Relaxed structures from a DFT study of these cases:
- solid W(C9H14Si)2 (C9H14Si has SMILES C[Si](C)(C)c1ccccc1); molecular crystal, hypothetical packing copied from the Cr analogue
- gaseous W(C9H14Si)2 (C9H14Si has SMILES C[Si](C)(C)c1ccccc1); hypothetical packing copied from the Cr analogue

They can include metastable forms, forms that only their symmetry keeps from distorting, and reference structures, such as a clean host or a free molecule. Many lattices were held, and may come from another functional.

A free molecule (18 C, 28 H, 2 Si and 1 W atoms), relaxed in rev-vdW-DF2:
49
pbc="F F F"
H 2.105 -4.505 -1.906
H 0.541 -3.87 -2.456
H 1.026 -3.673 -0.756
H 3.472 -2.891 -4.226
H 3.253 -1.125 -4.313
H 1.894 -2.208 -4.689
H 4.451 -2.642 -1.248
H 3.491 -1.704 -0.073
H 4.316 -0.881 -1.418
H -4.449 2.648 1.246
H -4.31 0.885 1.395
H -3.482 1.727 0.064
H -3.481 2.884 4.223
H -1.909 2.189 4.692
H -3.272 1.117 4.301
H -2.099 4.505 1.91
H -1.006 3.673 0.773
H -0.544 3.868 2.481
H -1.508 2.365 -1.287
H 1.511 -2.363 1.288
H -2.369 0.095 -1.961
H 0.97 2.736 -1.023
H -0.966 -2.736 1.021
H 2.369 -0.092 1.964
H -0.775 -1.784 -2.364
H 2.57 0.863 -1.423
H -2.57 -0.865 1.422
H 0.773 1.785 2.365
C 1.396 -3.668 -1.792
C 2.764 -2.07 -4.027
C 3.761 -1.79 -1.137
C -3.756 1.799 1.127
C -2.776 2.061 4.024
C -1.391 3.667 1.805
C -0.808 1.548 -1.479
C 0.81 -1.546 1.479
C -1.294 0.266 -1.862
C 0.592 1.758 -1.333
C -0.59 -1.758 1.331
C 1.294 -0.265 1.864
C -0.379 -0.8 -2.097
C 1.501 0.687 -1.569
C -1.5 -0.688 1.567
C 0.378 0.801 2.098
C 1.037 -0.615 -1.954
C -1.038 0.614 1.954
Si 2.239 -2.039 -2.217
Si -2.239 2.038 2.217
W 0.001 0 0

A free molecule (18 C, 28 H, 2 Si and 1 W atoms, net moment 2 μB), relaxed in rev-vdW-DF2:
49
pbc="F F F"
H 2.106 -4.512 -1.943
H 0.536 -3.867 -2.457
H 1.044 -3.708 -0.759
H 3.481 -2.898 -4.211
H 3.268 -1.131 -4.3
H 1.907 -2.209 -4.683
H 4.467 -2.641 -1.278
H 3.513 -1.752 -0.064
H 4.308 -0.878 -1.395
H -4.467 2.641 1.278
H -4.308 0.878 1.395
H -3.513 1.752 0.064
H -3.481 2.898 4.211
H -1.907 2.209 4.683
H -3.268 1.131 4.3
H -2.106 4.512 1.943
H -1.044 3.708 0.759
H -0.536 3.867 2.457
H -1.52 2.357 -1.232
H 1.52 -2.357 1.232
H -2.376 0.078 -1.932
H 0.973 2.731 -0.989
H -0.973 -2.731 0.989
H 2.376 -0.078 1.932
H -0.794 -1.793 -2.331
H 2.57 0.872 -1.384
H -2.57 -0.872 1.384
H 0.794 1.793 2.331
C 1.4 -3.677 -1.801
C 2.774 -2.074 -4.016
C 3.767 -1.802 -1.134
C -3.767 1.802 1.134
C -2.774 2.074 4.016
C -1.4 3.677 1.801
C -0.82 1.556 -1.464
C 0.82 -1.556 1.464
C -1.301 0.257 -1.866
C 0.6 1.763 -1.331
C -0.6 -1.763 1.331
C 1.301 -0.257 1.866
C -0.397 -0.805 -2.091
C 1.505 0.702 -1.556
C -1.505 -0.702 1.556
C 0.397 0.805 2.091
C 1.044 -0.635 -1.922
C -1.044 0.635 1.922
Si 2.237 -2.038 -2.209
Si -2.237 2.038 2.209
W 0 0 0

The crystal (W(C9H14Si)2), relaxed in rev-vdW-DF2 with the lattice free:
{"group": "P2_12_12_1", "cell": {"a": 6.335, "b": 16.891, "c": 17.215}, "sites": [["C", "4a", 0.0017, 0.1282, 0.5242], ["C", "4a", 0.0224, 0.5159, 0.7784], ["C", "4a", 0.0371, 0.5737, 0.146], ["C", "4a", 0.0578, 0.5808, 0.7272], ["C", "4a", 0.0772, 0.7555, 0.8684], ["C", "4a", 0.0849, 0.4521, 0.0156], ["C", "4a", 0.1054, 0.1376, 0.7887], ["C", "4a", 0.1153, 0.2016, 0.9566], ["C", "4a", 0.1241, 0.2481, 0.5955], ["C", "4a", 0.1509, 0.974, 0.9516], ["C", "4a", 0.159, 0.9376, 0.1988], ["C", "4a", 0.1621, 0.1852, 0.5422], ["C", "4a", 0.1763, 0.0069, 0.684], ["C", "4a", 0.1946, 0.8736, 0.2511], ["C", "4a", 0.1992, 0.6367, 0.9382], ["C", "4a", 0.2182, 0.3125, 0.8203], ["C", "4a", 0.2332, 0.754, 0.6559], ["C", "4a", 0.2393, 0.7, 0.8855], ["H", "4a", 0.0051, 0.9439, 0.1704], ["H", "4a", 0.0065, 0.1565, 0.9799], ["H", "4a", 0.0145, 0.0295, 0.3109], ["H", "4a", 0.016, 0.427, 0.9623], ["H", "4a", 0.0268, 0.1316, 0.3358], ["H", "4a", 0.0608, 0.9211, 0.9342], ["H", "4a", 0.0677, 0.8307, 0.2604], ["H", "4a", 0.0721, 0.4073, 0.062], ["H", "4a", 0.0954, 0.9926, 0.0096], ["H", "4a", 0.1011, 0.255, 0.9931], ["H", "4a", 0.1052, 0.295, 0.3581], ["H", "4a", 0.1064, 0.8039, 0.8275], ["H", "4a", 0.113, 0.702, 0.3163], ["H", "4a", 0.1143, 0.0215, 0.9098], ["H", "4a", 0.1502, 0.4742, 0.7902], ["H", "4a", 0.1616, 0.2927, 0.1334], ["H", "4a", 0.167, 0.3346, 0.7632], ["H", "4a", 0.1747, 0.4059, 0.4499], ["H", "4a", 0.1815, 0.8196, 0.0159], ["H", "4a", 0.2028, 0.3611, 0.8628], ["H", "4a", 0.203, 0.9576, 0.6439], ["H", "4a", 0.211, 0.5771, 0.1483], ["H", "4a", 0.2135, 0.5873, 0.7003], ["H", "4a", 0.2225, 0.821, 0.4629], ["H", "4a", 0.2246, 0.2347, 0.217], ["H", "4a", 0.234, 0.1919, 0.1222], ["H", "4a", 0.2458, 0.5374, 0.5052], ["H", "4a", 0.2498, 0.2903, 0.6083], ["Si", "4a", 0.0532, 0.2261, 0.8523], ["Si", "4a", 0.0571, 0.0451, 0.454], ["W", "4a", 0.0514, 0.1314, 0.6572]]}

A free molecule (18 C, 28 H, 2 Si and 1 W atoms), relaxed in rev-vdW-DF2:
49
pbc="F F F"
H 0.129 4.488 -0.959
H 1.25 3.181 -1.389
H 0.277 3.057 0.095
H -1.186 4.237 -3.788
H -1.846 2.669 -4.316
H -0.088 2.891 -4.178
H -2.903 2.635 -0.164
H -3.626 2.601 -1.79
H -2.923 4.107 -1.169
H 4.372 -0.939 1.037
H 3.354 0.449 1.469
H 3.038 -0.443 -0.037
H 3.762 -2.207 3.832
H 2.072 -2.491 4.32
H 2.701 -0.831 4.223
H 3.286 -3.82 1.175
H 1.881 -3.441 0.146
H 1.645 -4.163 1.755
H -0.403 -3.254 -1.595
H -3.292 0.341 1.531
H 1.594 -1.717 -1.609
H -2.723 -2.263 -1.79
H -1.332 1.924 1.614
H -2.873 -2.149 1.693
H 1.303 0.747 -1.742
H -3.024 0.198 -1.952
H 0.993 1.063 1.781
H -0.554 -3.019 1.89
C 0.261 3.393 -0.953
C -1.055 3.145 -3.715
C -2.797 3.013 -1.192
C 3.34 -0.555 1.015
C 2.732 -1.823 3.744
C 2.251 -3.443 1.183
C -0.539 -2.173 -1.67
C -2.274 -0.044 1.622
C 0.587 -1.303 -1.712
C -1.845 -1.612 -1.801
C -1.166 0.846 1.702
C -2.036 -1.447 1.733
C 0.417 0.106 -1.779
C -2.007 -0.205 -1.917
C 0.162 0.351 1.789
C -0.709 -1.936 1.87
C -0.893 0.698 -1.862
C 0.431 -1.062 1.854
Si -1.122 2.562 -1.924
Si 2.188 -1.721 1.942
W -0.812 -0.64 -0.014
